Calculated properties

The reaction BCl* → B* + Cl* (decomposition of an adsorbed fragment; the group's Cl moves to a surface Ge atom that is two bonds from its site) bridging the two atoms of one dimer (Ge and Ge) on Ge/Si(001)-2×1 with its top layer made of Ge and nothing else adsorbed (computational cell spanning 2.36 nm^2) was studied in r²SCAN+rVV10 (remark: the reference surface isn't in its lowest form), where its saddle-point distance R(Cl···Ge) of the bond formed in the reaction equals 2.33 Å and its TS bond length of the scissile B-Cl bond equals 2.64 Å.